Simulation summary

compound	system	functional	remark	enthalpy at 298 K with respect to the infinitely separated reactants [kJ mol⁻¹]
the reactant complex of the gas-phase reaction HfCpCl3 + Si(OH)3(Si(OH)3) → Hf(Si(OH)3)Cl3 + Si(OH)3(cyclo[CHCHCHCHCH])	singlet; second reactant: a molecular model of an oxygen vacancy, which is an Si-Si bond; surface modeled: silica	ωB97M-V//ωB97X-D3(BJ)	not checked against measurements	-107.8